According to PET-MAD-S 1.6 (machine-learned potential), Cs₂RbRhCl₆ (space group Fm-3m) has an incompressibility of 20 GPa.